Computed values

We ran HSEsol on Bi7Al16TaSe32 (I4, tetragonal) (remark: the magnetic order is undecided) and found that its net magnetization is 0.04 μB per atom.
We ran r2SCAN meta-GGA on Zr3RhS (Cmcm, orthorhombic) and found that its enthalpy of formation is -1.12 eV atom⁻¹.
When Ag16Ge7RuO24 (P1, triclinic) is calculated with r2SCAN meta-GGA, the volume is 14.3 A^3/atom.
Measurements on Ge3N4 (P31c) find a density of 5.25 g/cm³ (α). When alpha-Ge3N4 is calculated with HSE06 hybrid DFT, the calculated minimum direct band gap is 3.88 eV, the crystallographic density Dx is 5.25 g/cm³ and the energy relative to competing phases is -87 meV atom⁻¹.
When Al17O21N3 (P1, triclinic) is calculated with HSE06 hybrid DFT, the calculated band-gap energy is 5.87 eV.
When Ga2Si2O7 (P2_1/c, monoclinic) is calculated with r2SCAN meta-GGA, the calculated minimum direct band gap is 4.66 eV.
We ran r²SCAN+rVV10 on SrCd2Cl6 (Pbcn, orthorhombic) and found that its net magnetization is 0.00 μB per atom.
In the lab, Y2Ti2O7 (pyrochlore, Fd-3m) shows a density of 5.03 g/cm³ (directly measured density). When pyrochlore Y2Ti2O7 (Fd-3m) (no spin) is calculated with r²SCAN+rVV10, the crystallographic density Dx is 5.01 g/cm³ and the cohesive energy per atom is 7.21 eV atom⁻¹.
When the (001) surface of Co2Al3 (I4/mmm) is calculated with r2SCAN meta-GGA, the γ_surf is 1.57 J/m².
We ran r2SCAN meta-GGA on La2Zr2N3 (C2/m, monoclinic) and found that its crystallographic density Dx is 6.73 g/cm³, its energy relative to competing phases is 67 meV atom⁻¹, its cohesive energy per atom is 6.30 eV atom⁻¹ and its DOS(EF) is 0.36 per eV per atom.
We ran r2SCAN meta-GGA on the (3-2-12) surface of Ti6GaC (R-3) and found that its γ_surf is 1.88 J/m².
When a Na interstitial defect in BiSb7Te12 (C2/m, monoclinic) is calculated with a hydrogen-like model (on r²SCAN+rVV10's band mass) (remark: a hydrogen-like estimate), the defect donor level below the conduction band edge is 0.00 eV and the depth of the defect's deepest level from the nearer band edge is 0.00 eV.
We ran r2SCAN meta-GGA on Ti3MoNi (Cmcm, orthorhombic) and found that its crystallographic density Dx is 6.66 g/cm³, its energy relative to competing phases is 16 meV atom⁻¹, its cohesive energy per atom is 5.07 eV atom⁻¹ and its DOS(EF) is 0.82 per eV per atom.
We ran the study of a defect in DD-RSH-CAM (on r²SCAN's structures) on a C interstitial defect in BaSrO2 (R-3m, rhombohedral) and found that its donor ionisation energy EC − ED calculated with DD-RSH-CAM is 1.68 eV, its DD-RSH-CAM acceptor ionisation energy of the defect, measured from the valence band edge is 4.48 eV and its min(ET − EV, EC − ET) for the deepest defect level in DD-RSH-CAM is 1.68 eV.
When Ta7Mo5 (P4/mmm) is calculated with r2SCAN meta-GGA, the volume is 16.9 A^3/atom.
We ran HSE06 hybrid DFT on Tl2Hg5Te8 (I-4m2, tetragonal) and found that its calculated band-gap energy is 0.28 eV.